Computed values

Q: What does r2SCAN+rVV10 give for pyridine adsorbed on TiN(111), with a full layer of O in the places of the next N (molecularly adsorbed at 1.08 per nm²) (remark: an idealized termination; a bond of the surface opens)?
A: The shortest N-Ti bond length between adsorbate and surface is 2.08 angstrom and the largest Δr(C–N) upon adsorption is 0.013 angstrom.

Q: What does r2SCAN+rVV10 give for SiH2(NHtBu)2 adsorbed on hydroxylated anatase TiO2(001), with 4.7 terminal OH per nm² (molecularly adsorbed at 0.39 per nm²) (remark: the real surface's reconstruction is left out; at best metastable, as a reacted form is lower in r2SCAN+rVV10)?
A: The shortest N-Ti bond length between adsorbate and surface is 2.46 angstrom, the largest Δr(Si–N) upon adsorption is 0.054 angstrom, the largest Δr(C–N) upon adsorption is 0.050 angstrom and the largest Δr(Si–H) upon adsorption is -0.025 angstrom.

Q: What does RPBE give for the N2H4/C54-TiSi2(001) adsorption system with a bare substrate (molecularly adsorbed at 0.64 per nm²) (remark: the thin slab distorts; the surface is metastable, as it has a lower form)?
A: The shortest N-Ti bond length between adsorbate and surface is 2.28 angstrom.

Q: What does r2SCAN+rVV10 give for SiMe2(NMe2)2 adsorbed on bare Ti(0001) (molecularly adsorbed at 0.84 per nm²) (remark: the slab's magnetism is unchecked; the slab's magnetism is probably much exaggerated; at best metastable, as a reacted form is lower in r2SCAN+rVV10)?
A: The shortest N-Ti bond length between adsorbate and surface is 2.38 angstrom, the largest Δr(Si–N) upon adsorption is 0.074 angstrom, the largest Δr(C–N) upon adsorption is 0.043 angstrom and the largest Δr(Si–C) upon adsorption is -0.014 angstrom.